Compound & Symmetry & observed & Theory & Remark & ΔEf [eV per atom] \\
\hline
CsRbAl2S4 & C2 & - & r²SCAN+D4 & - & -1.58 \\
LaNbO₄ & No. 12 & - & r2SCAN & - & -3.27 \\
BaMg₂Pb₃S₆ & No. 12 & - & LDA & doubtful: it includes the strain energy of another functional's geometry & -1.11 \\
ordered Ta₀.₅Nb₂.₅In & No. 139 & - & HSE06 & - & -0.09 \\
Al4GaNPAs3 & Cm & - & PBEsol & - & -0.45 \\
Sc₂InYN₄ & No. 166 & - & r2SCAN & doubtful: it includes the strain energy of another functional's geometry & -1.55 \\
Al₄N₃P & No. 121 & - & PBEsol & - & -1.07 \\
HfPd₂Al & No. 194 & - & PET-OMAD-S (machine-learned potential) & - & -0.85 \\
CsHSe & I4mm & CsHSe (Pm-3m): formation enthalpy = -36.7 kcal/mol (298 K) & LDA & - & -0.71 \\
ordered Mg₀.₅Zn₀.₅SiP₂ & No. 82 & - & PET-MAD-S 1.6+D3(BJ) (machine-learned potential) & - & -0.45 \\
Ba4SeTe3 & Cmmm & - & r2SCAN & - & -2.17 \\
Sc₂TiZn & No. 123 & - & MACE-MPA-0 (machine-learned potential) & - & -0.13 \\
BaBi₂ZrO₆ & No. 148 & - & PBEsol & - & -2.17 \\
CdCuO₂ & No. 122 & - & PBEsol & - & -0.66 \\
Mn4C5 & I4/m & - & SCAN & doubtful: it includes the strain energy of another functional's geometry & 0.58 \\
ordered Mg₁.₅Hg₀.₅IrCu₃ & No. 160 & - & PET-MAD-S 1.6 (machine-learned potential) & - & -0.13 \\
MgPbP₂O₈ & No. 12 & - & r²SCAN+rVV10 & - & -2.25 \\
InCu & No. 194 & - & r²SCAN+rVV10 & - & 0.02 \\
In5AsP2SO2 & Pmm2 & - & MACE-MPA-0+D3(BJ) (machine-learned potential) & - & -0.54 \\
Mg₃SnS₄ & No. 123 & - & HSE06 & - & -1.19 \\
LuLiSTe & No. 166 & - & PET-OMat-S (machine-learned potential) & - & -1.49 \\
CeCuOSe & No. 129 & - & r2SCAN & - & -2.14 \\
VB₄ & No. 71 & - & HSE06 & - & -0.33 \\
ordered Hf₀.₅Ti₀.₅IrAgGa & No. 115 & - & LDA & doubtful: it includes the strain energy of another functional's geometry & -0.40 \\
ordered Sn₀.₈Ge₀.₂Te & No. 79 & - & r2SCAN & - & -0.21 \\
SrPdTe & P-6m2 & - & HSE06 & doubtful: it includes the strain energy of another functional's geometry & -1.38 \\
ordered In₀.₅Ga₀.₅Sn & No. 123 & - & r2SCAN & - & 0.16 \\
CsGaSbH & No. 156 & - & SevenNet-l3i5+D3(BJ) (machine-learned potential) & - & -0.35 \\
Na₃PTe₄ & No. 217 & - & r2SCAN & - & -0.62 \\
ordered CsNaSe₀.₅Te₀.₅ & No. 99 & - & LDA & - & -1.11 \\
Y2SnN2 & I4/mmm & - & MACE-MPA-0 (machine-learned potential) & doubtful: it relaxed to a cell whose proportions differ from the given one's by over 8% & -1.17 \\
CdTlSbTe & No. 160 & - & PET-OMat-S (machine-learned potential) & - & -0.14 \\